- low-density a-InGaZnO4 model with ρ = 5.24 g·cm⁻³, H atom (neighbours Ga at 1.56 Å (which has 3 O); nearest O at 2.81 and 2.81 Å) at interstitial H (charge -1; as H on metal; nearest metals Ga at 1.6 Å, Zn at 3.1 Å, Zn at 3.2 Å, Ga at 3.2 Å and Zn at 3.3 Å): LAK on r2SCAN geometries (remark: such values missed their lab check, which had only other elements; a learned potential made the glass; usually not the lowest form at this charge) quadrupole coupling C_Q of ²H 0.078 MHz, field-gradient asymmetry η 0.03
- amorphous oxide with a metal composition of In:Ga:Zn = 4:1:1, H atom (of a hydroxyl; nearest O at 1.023 and 1.48 Å; its O has Zn at 2.04 Å (which has 4 O), In at 2.15 Å (6 O), In at 2.18 Å (6 O)) at interstitial H (charge -1; as a hydroxyl; nearest metals In at 2.4 Å, Zn at 2.6 Å, In at 2.8 Å, In at 2.8 Å and In at 3.1 Å): HSE06 on r2SCAN geometries (remark: such values missed their lab check, which had only other elements; a learned potential made the glass; metals trap two of the electrons, and in HSE06 such forms are almost never as stable as charge +1; includes a lasting rearrangement of the glass) quadrupole coupling C_Q of ²H 0.151 MHz, field-gradient asymmetry η 0.05
- amorphous oxide with a metal composition of In:Ga:Zn = 1:1:4, H atom (neighbours Ga at 1.65 Å (which has 3 O), Zn at 1.72 Å (3 O); nearest O at 2.79 and 2.80 Å) at an O vacancy holding one H (charge -1; as H on metal; the missing O was bonded to 2 Ga and 1 Zn; nearest metals Ga at 1.8 Å, Zn at 1.9 Å, Ga at 2.7 Å, Ga at 3.1 Å and Ga at 3.4 Å): DFT-r2SCAN (remark: such values missed their lab check, which had only other elements; a learned potential made the glass; it may ionize in a larger cell; metals trap two of the electrons, and in HSE06 such forms are almost never as stable as charge +1) quadrupole coupling C_Q of ²H 0.083 MHz, field-gradient asymmetry η 0.18
- amorphous oxide with a metal composition of In:Ga:Zn = 1:3:2, H atom (neighbours Ga at 1.62 Å (which has 4 O); nearest O at 2.45 and 2.46 Å) at an O vacancy holding one H (charge +1; as H on metal; the missing O was bonded to 3 Ga and 1 Zn; nearest metals Ga at 1.8 Å, Ga at 2.2 Å, Ga at 2.3 Å, Zn at 2.3 Å and Ga at 2.9 Å): DFT-r2SCAN (remark: such values missed their lab check, which had only other elements; a learned potential made the glass) quadrupole coupling C_Q of ²H 0.061 MHz, field-gradient asymmetry η 0.11
- amorphous oxide with a metal composition of In:Ga:Zn = 5:1:6, H atom (of a hydroxyl; nearest O at 1.001 and 1.63 Å; its O has Zn at 2.06 Å (which has 4 O), Zn at 2.11 Å (4 O), In at 2.25 Å (6 O)) at interstitial H (charge +1; as a hydroxyl; nearest metals Zn at 2.4 Å, Zn at 2.5 Å, In at 2.5 Å, Zn at 2.5 Å and Ga at 2.6 Å): HSE06 on r2SCAN geometries (remark: such values missed their lab check, which had only other elements; a learned potential made the glass) quadrupole coupling C_Q of ²H 0.189 MHz, field-gradient asymmetry η 0.07
- a-In-Ga-O (cation ratio In:Ga = 3:1), H atom (of a hydroxyl; nearest O at 1.021 and 1.50 Å; its O has Ga at 1.92 Å (which has 5 O), In at 2.14 Å (6 O), In at 2.25 Å (6 O)) at interstitial H (charge +1; as a hydroxyl; nearest metals Ga at 2.4 Å, In at 2.5 Å, Ga at 2.5 Å, In at 2.5 Å and In at 2.6 Å): HSE06 on r2SCAN geometries (remark: such values missed their lab check, which had only other elements; a learned potential made the glass; the structure isn't a minimum in HSE06) quadrupole coupling C_Q of ²H 0.141 MHz, field-gradient asymmetry η 0.03
- a-In-Zn-O (cation ratio In:Zn = 1:3), H atom (neighbours Zn at 1.61 Å (which has 3 O), Zn at 1.65 Å (3 O); nearest O at 2.27 and 2.34 Å) at interstitial H (charge -1; as H on metal; nearest metals Zn at 1.6 Å, Zn at 1.7 Å, In at 2.7 Å, Zn at 2.7 Å and In at 2.8 Å): LAK on r2SCAN geometries (remark: such values missed their lab check, which had only other elements; a learned potential made the glass; usually not the lowest form at this charge) quadrupole coupling C_Q of ²H 0.058 MHz, field-gradient asymmetry η 0.78
- a-Ga-Zn-O (cation ratio Ga:Zn = 1:1), H atom (neighbours Zn at 1.64 Å (which has 3 O), Zn at 1.66 Å (3 O); nearest O at 2.47 and 2.57 Å) at an O vacancy holding one H (charge -1; as H on metal; the missing O was bonded to 2 Ga and 2 Zn; nearest metals Ga at 1.3 Å, Zn at 1.8 Å, Zn at 2.1 Å, Zn at 3.2 Å and Zn at 3.4 Å): DFT-r2SCAN (remark: such values missed their lab check, which had only other elements; a learned potential made the glass; metals trap two of the electrons, and in HSE06 such forms are almost never as stable as charge +1) quadrupole coupling C_Q of ²H 0.072 MHz, field-gradient asymmetry η 0.36
- amorphous Ga-Zn oxide (Ga:Zn = 5:1), H atom (neighbours Ga at 1.58 Å (which has 3 O), Ga at 2.06 Å (5 O); nearest O at 2.42 and 2.62 Å) at an O vacancy holding one H (charge +1; as H on metal; the missing O was bonded to 3 Ga; nearest metals Ga at 1.8 Å, Ga at 2.0 Å, Ga at 2.0 Å, Zn at 3.2 Å and Ga at 3.4 Å): LAK on r2SCAN geometries (remark: such values missed their lab check, which had only other elements; a learned potential made the glass; includes a lasting rearrangement of the glass) quadrupole coupling C_Q of ²H 0.082 MHz, field-gradient asymmetry η 0.24
- amorphous oxide with a metal composition of In:Ga:Zn = 5:1:3, H atom (neighbours In at 1.85 Å (which has 4 O), In at 2.17 Å (5 O); nearest O at 2.79 and 2.86 Å) at an O vacancy holding one H (charge +1; as H on metal; the missing O was bonded to 3 In and 1 Zn; nearest metals In at 1.9 Å, In at 2.5 Å, In at 2.5 Å, Zn at 2.6 Å and In at 3.3 Å): DFT-r2SCAN (remark: such values missed their lab check, which had only other elements; a learned potential made the glass; includes a lasting rearrangement of the glass) quadrupole coupling C_Q of ²H 0.054 MHz, field-gradient asymmetry η 0.02
- am-Ga2O3, H atom (of a hydroxyl; nearest O at 1.008 and 1.52 Å; its O has Ga at 1.85 Å (which has 4 O), Ga at 1.94 Å (5 O)) at interstitial H (charge +1; as a hydroxyl; nearest metals Ga at 2.2 Å, Ga at 2.3 Å, Ga at 2.6 Å, Ga at 2.9 Å and Ga at 2.9 Å): DFT-r2SCAN (remark: such values missed their lab check, which had only other elements; a learned potential made the glass; includes a lasting rearrangement of the glass) quadrupole coupling C_Q of ²H 0.172 MHz, field-gradient asymmetry η 0.10
- am-In2O3, H atom (of a hydroxyl; nearest O at 1.044 and 1.42 Å; its O has In at 2.14 Å (which has 6 O), In at 2.17 Å (6 O), In at 2.20 Å (5 O)) at interstitial H (charge +1; as a hydroxyl; nearest metals In at 2.5 Å, In at 2.6 Å, In at 2.7 Å, In at 2.7 Å and In at 2.7 Å): DFT-r2SCAN (remark: such values missed their lab check, which had only other elements; a learned potential made the glass) quadrupole coupling C_Q of ²H 0.108 MHz, field-gradient asymmetry η 0.13
- amorphous oxide with a metal composition of In:Ga:Zn = 1:4:1, H atom (neighbours Ga at 1.56 Å (which has 3 O); nearest O at 2.56 and 2.59 Å) at an O vacancy holding one H (charge -1; as H on metal; the missing O was bonded to 1 In and 2 Ga; nearest metals Ga at 1.4 Å, In at 1.9 Å, Ga at 2.1 Å, In at 3.4 Å and Ga at 3.5 Å): DFT-r2SCAN (remark: such values missed their lab check, which had only other elements; a learned potential made the glass; metals trap two of the electrons, and in HSE06 such forms are almost never as stable as charge +1) quadrupole coupling C_Q of ²H 0.074 MHz, field-gradient asymmetry η 0.07
- amorphous In-Ga-Zn oxide (In:Ga:Zn = 10:1:1), H atom (of a hydroxyl; nearest O at 1.008 and 1.60 Å; its O has In at 2.13 Å (which has 6 O), In at 2.25 Å (6 O), In at 2.34 Å (6 O)) at interstitial H (charge +1; as a hydroxyl; nearest metals Zn at 2.2 Å, In at 2.6 Å, In at 2.7 Å, In at 2.8 Å and In at 2.9 Å): DFT-r2SCAN (remark: such values missed their lab check, which had only other elements; a learned potential made the glass) quadrupole coupling C_Q of ²H 0.172 MHz, field-gradient asymmetry η 0.08
- a-In-Zn-O (cation ratio In:Zn = 1:1), H atom (neighbours Zn at 1.71 Å (which has 3 O), Zn at 1.74 Å (4 O), In at 2.35 Å (3 O); nearest O at 2.82 and 2.83 Å) at an O vacancy holding one H (charge -1; as H on metal; the missing O was bonded to 1 In and 3 Zn; nearest metals Zn at 1.8 Å, Zn at 2.1 Å, In at 2.2 Å, Zn at 2.4 Å and Zn at 3.3 Å): HSE06 on r2SCAN geometries (remark: such values missed their lab check, which had only other elements; a learned potential made the glass; it may ionize in a larger cell; metals trap two of the electrons, and in HSE06 such forms are almost never as stable as charge +1) quadrupole coupling C_Q of ²H 0.046 MHz, field-gradient asymmetry η 0.77
- amorphous oxide with a metal composition of In:Ga:Zn = 2:1:3, H atom (neighbours Zn at 1.62 Å (which has 3 O), Zn at 1.74 Å (3 O); nearest O at 2.55 and 2.61 Å; H at 2.19 Å) at an O vacancy holding two H (charge 0; as two H on metals; the missing O was bonded to 1 In, 1 Ga and 2 Zn; nearest metals Ga at 1.9 Å, Zn at 2.1 Å, Zn at 2.1 Å, In at 2.4 Å and Zn at 3.3 Å): HSE06 on r2SCAN geometries (remark: such values missed their lab check, which had only other elements; a learned potential made the glass) quadrupole coupling C_Q of ²H 0.084 MHz, field-gradient asymmetry η 0.10
- amorphous In-Ga-Zn oxide (In:Ga:Zn = 1:1:2), H atom (of a hydroxyl; nearest O at 0.969 and 2.32 Å; its O has Ga at 2.04 Å (which has 5 O), Zn at 2.12 Å (4 O), Zn at 2.16 Å (4 O)) at interstitial H (charge -1; as a hydroxyl; nearest metals Ga at 2.3 Å, Zn at 2.4 Å, Zn at 2.5 Å, Zn at 2.5 Å and In at 3.1 Å): HSE06 on r2SCAN geometries (remark: such values missed their lab check, which had only other elements; a learned potential made the glass; it may ionize in a larger cell; metals trap two of the electrons, and in HSE06 such forms are almost never as stable as charge +1) quadrupole coupling C_Q of ²H 0.298 MHz, field-gradient asymmetry η 0.02
- a-In-Ga-O (cation ratio In:Ga = 1:1), H atom (neighbours In at 1.83 Å (which has 5 O); nearest O at 2.53 and 2.68 Å) at interstitial H (charge -1; as H on metal; nearest metals In at 1.8 Å, Ga at 2.3 Å, Ga at 2.9 Å, In at 3.0 Å and Ga at 3.2 Å): DFT-r2SCAN (remark: such values missed their lab check, which had only other elements; a learned potential made the glass; usually not the lowest form at this charge) quadrupole coupling C_Q of ²H 0.042 MHz, field-gradient asymmetry η 0.17
- amorphous In-Ga-Zn oxide (In:Ga:Zn = 4:2:3), H atom (of a hydroxyl; nearest O at 0.971 and 1.99 Å; its O has Zn at 1.93 Å (which has 4 O), Zn at 2.02 Å (5 O), Zn at 2.38 Å (5 O)) at interstitial H (charge -1; as a hydroxyl; nearest metals Zn at 2.4 Å, Zn at 2.4 Å, Ga at 2.5 Å, Zn at 2.6 Å and Ga at 2.8 Å): DFT-r2SCAN (remark: such values missed their lab check, which had only other elements; a learned potential made the glass; it may ionize in a larger cell; metals trap two of the electrons, and in HSE06 such forms are almost never as stable as charge +1) quadrupole coupling C_Q of ²H 0.271 MHz, field-gradient asymmetry η 0.07
- amorphous oxide with a metal composition of In:Ga:Zn = 2:2:1, H atom (of a hydroxyl; nearest O at 0.980 and 2.03 Å; its O has Ga at 1.93 Å (which has 4 O), Zn at 2.05 Å (4 O), In at 2.24 Å (6 O)) at interstitial H (charge +1; as a hydroxyl; nearest metals Ga at 2.4 Å, Zn at 2.6 Å, In at 2.7 Å, Ga at 2.8 Å and In at 2.9 Å): LAK on r2SCAN geometries (remark: such values missed their lab check, which had only other elements; a learned potential made the glass) quadrupole coupling C_Q of ²H 0.250 MHz, field-gradient asymmetry η 0.02
- amorphous oxide with a metal composition of In:Ga:Zn = 2:3:1, H atom (neighbours Ga at 1.68 Å (which has 4 O), In at 1.97 Å (5 O); nearest O at 2.51 and 2.56 Å) at an O vacancy holding two H (charge +2; as one H on metal and a hydroxyl; the missing O was bonded to 1 In and 2 Ga; nearest metals Ga at 2.0 Å, In at 2.0 Å, Ga at 2.5 Å, Zn at 3.5 Å and Ga at 3.5 Å): DFT-r2SCAN (remark: such values missed their lab check, which had only other elements; a learned potential made the glass) quadrupole coupling C_Q of ²H 0.064 MHz, field-gradient asymmetry η 0.26
- amorphous oxide with a metal composition of In:Ga:Zn = 2:1:1, H atom (neighbours Zn at 1.64 Å (which has 3 O), In at 1.83 Å (5 O); nearest O at 2.67 and 2.83 Å) at interstitial H (charge -1; as H on metal; nearest metals Zn at 1.6 Å, In at 1.8 Å, In at 3.2 Å, In at 3.4 Å and Ga at 3.5 Å): HSE06 on r2SCAN geometries (remark: such values missed their lab check, which had only other elements; a learned potential made the glass; usually not the lowest form at this charge; includes a lasting rearrangement of the glass) quadrupole coupling C_Q of ²H 0.084 MHz, field-gradient asymmetry η 0.15
- amorphous oxide with a metal composition of In:Ga:Zn = 2:1:2, H atom (neighbours In at 1.86 Å (which has 5 O), In at 1.96 Å (5 O); nearest O at 2.63 and 2.71 Å) at interstitial H (charge -1; as H on metal; nearest metals In at 1.9 Å, In at 2.0 Å, Zn at 3.1 Å, Zn at 3.3 Å and Zn at 3.5 Å): HSE06 on r2SCAN geometries (remark: such values missed their lab check, which had only other elements; a learned potential made the glass; usually not the lowest form at this charge; includes a lasting rearrangement of the glass) quadrupole coupling C_Q of ²H 0.069 MHz, field-gradient asymmetry η 0.08